DFT results

BLYP predicts that Pb4GeSn3 (P-43m) has an E_form of 0.09 eV/atom.
DFT (LDA) gives BaMg4Ga2Si (P4/mmm) an E_form of -0.29 eV/atom.
DFT-PBEsol gives LaBiAl2O6 (R3) an E_form of -2.78 eV/atom.
DFT-HSE06 gives BaMgPt2Si (I-4m2) an E_form of -0.82 eV/atom.